SbSeO (I4/mmm), on the lattice of BiSeO
functional: M06-SX
remark: doubtful
computed minimum direct band gap: 1.022 eV

K3Y2LuTe6 (C2/m)
functional: r2SCAN+rVV10
atomic volume: 34.5 Å^3/atom

Cu3Au-type Pd3Sn
functional: HISS
computed energy gap: 0.00 eV

LaHf2Ni (P4/mmm)
functional: BEEF-vdW
ΔHf: -0.03 eV/atom

Pb2Sn2HgS5 (Cm), +0.75% biaxial strain in the (010) plane
functional: HSE06
atomic volume: 26.3 Å^3/atom

KRbNa2Se2 (P4mm)
functional: rSCAN
computed energy gap: 2.53 eV

K2MgZn2Se4 (C2/m)
functional: r2SCAN+D4
hole effective mass (harmonic mean over directions): 1.026 m0

WTaRuNi (Pmmm), at the lattice parameters of WMoRuNi
functional: WC
magnetic moment: 0.00 μ_B/atom